| formula | case | functional | remark | decimal log of the rate constant in s⁻¹ for passing the barrier from an intermediate at 100 °C | decimal log of the rate constant in s⁻¹ for passing the barrier from an intermediate at 200 °C | decimal log of the rate constant in s⁻¹ for passing the barrier from an intermediate at 300 °C | decimal log of the rate constant in s⁻¹ for passing the barrier from an intermediate at 400 °C |
|---|---|---|---|---|---|---|---|
| (0001)-oriented beta-Si3N4 with surface concentrations of 6.0 NH2/nm2 and 6.0 NH/nm2 | reaction Ta-N-H* + AlMe3 → Ta-N-AlMe2* + CH4 (next cycle's ligand exchange; following N-H* + TaCl5 → N-TaCl4* + HCl and then N-TaCl4* + NH3 → N-TaCl3(NH2)* + HCl and then N-TaCl3(NH2)* + NH3 → N-TaCl2(NH2)2* + HCl and then N-TaCl2(NH2)2* + NH3 → N-TaCl(NH2)3* + HCl and then N-TaCl(NH2)3* + NH3 → N-Ta(NH2)4* + HCl; the grafted Ta is bonded to one NH of the surface), lateral cell size 1.50 nm² | transition-state theory on HSE06-D3(BJ)//r²SCAN+rVV10 | r2SCAN+rVV10 missed its lab check on barriers; this method's largest rise lies between other states | -1.4 | 1.7 | 3.7 | 5.1 |